{"formula": "monoclinic Ge2 S3 Se1", "sg": "Cm", "xc": "HSE06+D3(BJ)", "enthalpy of formation [eV atom⁻¹]": -0.41}
{"formula": "tetragonal Au1 Nb2 V1", "sg": "P4/mmm", "xc": "PBEsol", "electronic density of states near the Fermi level (within about 0.2 eV) [states/eV per atom]": 0.893, "Fermi velocity averaged over the Fermi surface [10⁵ m/s]": 3.838}
{"formula": "Ni2SnSb", "sg": "Pmmn", "xc": "PBEsol", "remark": "without LO-TO splitting", "highest-frequency Γ mode without LO–TO splitting [cm⁻¹]": 279}
{"formula": "tetragonal Au4 Ga3 La1", "sg": "P4/mmm", "case": "lead-on-gallium substitution (Pb_Ga) (5-fold site), 1 in 12", "xc": "r²SCAN", "electronic density of states near the Fermi level (within about 0.4 eV) [states/eV per atom]": 0.408}
{"formula": "AlZrTe", "sg": "P4/nmm", "xc": "PBEsol", "mean atomic volume [Å^3/atom]": 22.3}
{"formula": "monoclinic Mo1 Se4 Ta1", "sg": "Pm", "case": "two-dimensional (2D) nanosheet, 2 layers", "xc": "r²SCAN+D3(BJ)-ATM+SOC", "work function Φ [eV]": 5.61}
{"formula": "Pb4SeTeS2", "sg": "Cmmm", "xc": "PBEsol", "VRH shear modulus G [GPa]": 29.70, "isotropic Young's modulus in the Voigt–Reuss–Hill (VRH) scheme [GPa]": 75.24, "Poisson's ratio (Voigt–Reuss–Hill average)": 0.267, "polycrystalline P-wave velocity [km/s]": 3.402, "aggregate shear-wave velocity VS [km/s]": 1.919, "Debye temperature from elastic constants [K]": 208.5}
{"formula": "tetragonal Cs1 H2 Rb1", "sg": "P4/mmm", "case": "neutral cesium self-interstitial (Cs_i), 32-atom cell, from the pure elements", "xc": "r²SCAN", "energy of formation [eV]": 4.70}
{"formula": "monoclinic Ir3 Y5", "sg": "Cc", "case": "calcium-on-yttrium substitution (Ca_Y) (5-fold site), 1 in 20", "xc": "SOGGA11", "electronic density of states near the Fermi level (within about 0.4 eV) [states/eV per atom]": 0.671}
{"formula": "CdAl4P4Se", "sg": "R3m", "case": "neutral P vacancy (site 3 of 4), 40-atom cell", "xc": "HSE06", "remark": "doubtful", "calculated maximum gap around the Fermi energy [eV]": 0.925, "net magnetic moment of the simulation cell (spin only) [μ_B]": 0.500, "highest spin magnetic moment among all atomic sites [μ_B]": 0.039}
{"formula": "orthorhombic Co1 Ni6 Pt5 (001)", "sg": "Immm", "case": "5.6 Å film", "xc": "r²SCAN", "surface energy γ [J m⁻²]": 2.18}
{"formula": "orthorhombic N1 O2 Sr1 Ta1", "sg": "Pmc21", "xc": "MN12-SX", "calculated band gap Eg [eV]": 2.32, "expt.": "N1 O2 Sr1 Ta1 (perovskite, I4/mcm): optical gap = 2.1 eV (powder, 298 K, diffuse reflectance onset)"}